DFT results

clean TiN(100) surface, MoCl5 adsorbed on a full inhibitor layer of acetone (bound by acetone → C3H5O* + ½ H2; 3.4 per nm²), 1.78 nm² supercell, gas pressure 10 Pa / transition-state theory on r2SCAN+rVV10 (remark: not checked against measurements; with estimated vibrations) / log10 θ$_{eq}$ of the intact molecule at 400 °C, neglecting reactions 0.0
non-crystalline SiO$_{2}$ with 4.1 surface OH groups per square nanometer, MoO2Cl2 adsorbed on a full inhibitor layer of phenol (bound by phenol + OH* → C6H5O* + H2O; 4.1 per nm²), 1.45 nm² supercell, gas pressure 10 Pa / transition-state theory on r2SCAN+rVV10 (remark: not checked against measurements; one patch of a glass that a learned potential made; the slab has a lower form; with estimated vibrations) / log10 θ$_{eq}$ of the intact molecule at 400 °C, neglecting reactions -9.7
aminated monoclinic HfO2(001), with 3.8 bridging NH2 and 3.8 bridging OH per nm², MoOCl4 adsorbed, 1.06 nm² cell, gas at 10 Pa / transition-state theory on optB88-vdW//r2SCAN+rVV10 (remark: not checked against measurements; the slab has a lower form) / log10 θ$_{eq}$ of the intact molecule at 250 °C, neglecting reactions -4.0